With DFT (r2SCAN), we obtain for an O atom (bonded to 2 Ga and 1 Zn; to 1 In and 2 Ga without the defect; 3.92 Å from the defect) at interstitial H (charge -1; as a hydroxyl; nearest metals In at 2.6 Å, Ga at 2.6 Å, Ga at 3.1 Å, In at 3.3 Å and Ga at 3.4 Å) in amorphous InGaZnO4 of low density (5.53 g/cm³) (remark: not checked against measurements; a learned potential made the glass; metals trap two of the electrons, and in HSE06 such forms are almost never as stable as charge +1; without the cell's charged background, about 0.2 eV higher per unit of positive charge; with the core hole its sign may differ) an initial-state O 1s binding-energy shift (relative to its element's mean in the defect-free film) of 0.05 eV and an initial-state O 1s binding-energy shift (relative to the same atom without the defect) of -0.80 eV.
With DFT (r2SCAN), we obtain for an O atom (bonded to 3 In; to 4 In without the defect; 2.69 Å from the defect) at an O vacancy holding one H (charge -1; as H on metal; the missing O was bonded to 3 In; nearest metals In at 1.6 Å, In at 2.1 Å, Ga at 3.1 Å, In at 3.5 Å and In at 3.6 Å) in amorphous In-Ga oxide (In:Ga = 1:1) (remark: not checked against measurements; a learned potential made the glass; it may ionize in a larger cell; metals trap two of the electrons, and in HSE06 such forms are almost never as stable as charge +1; without the cell's charged background, about 0.2 eV higher per unit of positive charge; with the core hole its sign may differ) an initial-state O 1s binding-energy shift (relative to its element's mean in the defect-free film) of -0.59 eV and an initial-state O 1s binding-energy shift (relative to the same atom without the defect) of -0.52 eV.